First-principles data

InAlS₂O (space group C2) by WC (remark: doubtful: it includes the strain energy of another functional's geometry) => ΔH_mix relative to InAlO₃ (R32) and InAlS₃ (R32) 107.2 meV per atom